First-principles data

BaSiO3 (R-3m), +2.4% biaxial strain in the (11-20) plane, other dimensions held / r²SCAN / average nearest-neighbor distance ⟨d$_{NN}$⟩: 2.025 angstrom / minimum distance from Si to its nearest neighbors: 1.804 angstrom / largest Si–ligand distance in the first coordination shell: 1.926 angstrom
CrSn4 (Im-3m), on the lattice of CrAl4 / r²SCAN / average nearest-neighbor distance ⟨d$_{NN}$⟩: 2.452 angstrom / ⟨d$_{NN}$⟩ (Sn site, 2-fold coordination): 2.452 angstrom